{"compound": "β-silicon nitride", "system": "Oᵢ–Ge(Si) center, charge -1, spin 1/2, about C1 symmetry, nucleus: Si with 4 N at 1.72 to 1.75 Å, 2.98 Å from the atom with the most spin", "method": "DD-PBE0 on HSE06 geometries", "remark": "this charge is never the stable one", "site spin magnetisation (Voronoi-cell integration) [electrons]": 0.000}
{"compound": "metal-insulator-metal stack (amorphous HfO₂, TiN(001) electrodes, O excess of 5.2 atoms/nm²)", "system": "O atom (bonded to 3 Hf at 2.04 to 2.18 Å; 2.5 Å from the defect's centre; 4.4 Å into the amorphous HfO2 from the electrode's outer plane) at interstitial O (4.3 Å into the amorphous HfO2 from the electrode's outer plane) in a stack", "method": "LAK ΔSCF on r2SCAN geometries", "remark": "atoms' shifts narrowly missed their lab check; one small model of the interface; the stack has a lower, rebuilt form; includes a wider rearrangement of the stack; atoms move off their sites", "O 1s chemical shift relative to the same atom in the absence of the defect [eV]": -0.86}